DFT results

* Ba3BiN (space group Pm-3m): r2SCAN+rVV10 nitrogen 2p occupation number per atom 4.8, centre of gravity of the occupied N 2p states with respect to the top of the valence band -1.15 eV
* C26H32N2O2 (space group P1): r2SCAN+rVV10 nitrogen 2p occupation number per atom 3.6, centre of gravity of the occupied N 2p states with respect to the top of the valence band -3.80 eV
* wadeite-type Rb2SnSi3O9: r²SCAN rubidium 4p occupation number per atom 6.0, centre of gravity of the occupied Rb 4p states with respect to the top of the valence band -8.62 eV, tin 5s occupation number per atom 0.6, centre of gravity of the occupied Sn 5s states with respect to the top of the valence band -7.11 eV, tin 5p occupation number per atom 0.9, centre of gravity of the occupied Sn 5p states with respect to the top of the valence band -4.43 eV
* Rb2KNiF6 (space group I4/mmm): r2SCAN+U rubidium 4p occupation number per atom 6.0, centre of gravity of the occupied Rb 4p states with respect to the top of the valence band -8.45 eV, potassium 3p occupation number per atom 6.0, centre of gravity of the occupied K 3p states with respect to the top of the valence band -10.70 eV, nickel 3d occupation number per atom 7.9, centre of gravity of the occupied Ni 3d states with respect to the top of the valence band -3.27 eV
* SrAg2As2 (space group I4/mmm): r²SCAN silver 4d occupation number per atom 9.8, barycentre of the filled part of the Ag 4d band referenced to the Fermi energy -5.18 eV, arsenic 4s occupation number per atom 1.8, barycentre of the filled part of the As 4s band referenced to the Fermi energy -11.38 eV, arsenic 4p occupation number per atom 4.2, barycentre of the filled part of the As 4p band referenced to the Fermi energy -3.47 eV
* Zr4Mo2Sn3C3 (space group C2/c): r²SCAN tin 5p occupation number per atom 2.7, barycentre of the filled part of the Sn 5p band referenced to the Fermi energy -3.40 eV, carbon 2p occupation number per atom 3.2, barycentre of the filled part of the C 2p band referenced to the Fermi energy -4.20 eV
* half-Heusler HfRuSb: r²SCAN antimony 5p occupation number per atom 3.5, barycentre of the filled part of the Sb 5p band referenced to the Fermi energy -3.37 eV
* Mn2Ni3Pt3 (space group Pmmm): r²SCAN manganese 3d occupation number per atom 5.6, barycentre of the filled part of the Mn 3d band referenced to the Fermi energy -2.63 eV, nickel 3d occupation number per atom 8.8, barycentre of the filled part of the Ni 3d band referenced to the Fermi energy -1.91 eV, platinum 5d occupation number per atom 9.1, barycentre of the filled part of the Pt 5d band referenced to the Fermi energy -3.56 eV